PBEsol on HSE06 geometries run on hafnium oxide [Pca2_1], Sc_Hf-Ti_Hf complex, charge 0, spin 1/2, about C1 symmetry, nucleus: Hf with 7 O at 2.02 to 2.30 Å, 2.3 Å from the atom with the most spin (remark: hardly checked against measurements for such a metal; a lower, rearranged state exists; the electron may be partly the host's own; the isotropic part lacks core polarization) finished: isotropic ¹⁷⁷Hf hyperfine coupling a = -10.7 MHz, axial ¹⁷⁷Hf hyperfine coupling b (A∥ = a + 2b) = -0.34 MHz
r2SCAN on HSE06 geometries run on HZO [Pc], point defect Sr_Hf, polar orthorhombic phase, Hf and Zr in alternate (001) planes, charge -1, spin 1/2, about C1 symmetry, nucleus: Hf with 7 O at 2.03 to 2.26 Å, 2.08 Å from the atom with the most spin (remark: this charge is never the stable one; the isotropic part lacks core polarization) finished: isotropic ¹⁷⁷Hf hyperfine coupling a = -22.8 MHz, axial ¹⁷⁷Hf hyperfine coupling b (A∥ = a + 2b) = -0.79 MHz
PBEsol on HSE06 geometries run on hafnon (hafnium silicate), point defect Ti_Hf, charge +1, spin 1/2, about C1 symmetry, nucleus: Hf with 8 O at 2.06 to 2.32 Å, 2.13 Å from the atom with the most spin (remark: the isotropic part lacks core polarization) finished: isotropic ¹⁷⁷Hf hyperfine coupling a = -11.2 MHz, axial ¹⁷⁷Hf hyperfine coupling b (A∥ = a + 2b) = -0.38 MHz